- bond scission in (CH3)2NNH2* to give N(CH3)2* and NH2* on Ru(0001) with a pre-existing C2H5 adlayer of density 4.9 nm⁻², surface cell area 1.02 nm²: optB88-vdW//rev-vdW-DF2 (remark: the same calculation in rev-vdW-DF2 missed its lab check on clean surfaces' barriers; the layer has a lower arrangement that the search missed; the barrier may be too high, as the path starts above the reactants' lowest state; the search may have missed a lower arrangement of the layer; any barrier to entering the layer is left out) energy of the transition state relative to the gas-phase reactant -0.40 eV
- surface reaction Rh(hfac)(CO)$_2$* -> Rh(hfac)(CO)* + CO* over the (111) facet of Rh precovered with 11.4 Al per nm², 1.57 nm² cell, hfac: hexafluoroacetylacetonate: optB88-vdW//rev-vdW-DF2 (remark: the same calculation in rev-vdW-DF2 missed its lab check on clean surfaces' barriers; the layer has a lower arrangement that the search missed; the surface itself rearranges; the search may have missed a lower arrangement of the layer) energy of the transition state relative to the gas-phase reactant -5.01 eV